DFT results

formula & symmetry & system & method & remark & result \\
\hline
trigonal TiNb₃Sn₂C₂ & P3m1 & cobalt interstitial (Coᵢ) & r²SCAN & - & binding energy for single-Co insertion -2.59 eV; volume change on inserting one Co atom 14.2 Å³; change in total cell magnetisation on addition of one cobalt atom 0.00 μB \\
tetragonal HfZr₄C₅ & I4/mmm & cobalt interstitial (Coᵢ) & r²SCAN & - & binding energy for single-Co insertion -5.10 eV; volume change on inserting one Co atom 16.0 Å³; change in total cell magnetisation on addition of one cobalt atom 2.05 μB \\
HgCd2O3 & R-3m & interstitial Co & r²SCAN & may include the filling of a band & binding energy for single-Co insertion -1.48 eV \\
C-type lutetium(III) oxide & - & cobalt interstitial (Coᵢ) & r²SCAN & - & binding energy for single-Co insertion -4.46 eV; volume change on inserting one Co atom 11.6 Å³; change in total cell magnetisation on addition of one cobalt atom 1 μB \\